A self-trapped hole (STH) in SnGeS3 [P21/c] was studied in r2SCAN+rVV10 (remark: no self-trapped carrier was found), where its polaron stabilization energy equals 0.00 eV.

Within DFT (r2SCAN), the (0001) surface of Sc4Pd2CuGa [R-3m] (top layer Cu, then Sc and, on the other side, top layer Sc, then Pd) is found to have a mean surface energy γ of 1.49 J m-2 and a mean direction-averaged surface stress (tensile positive) of 1.4 N/m.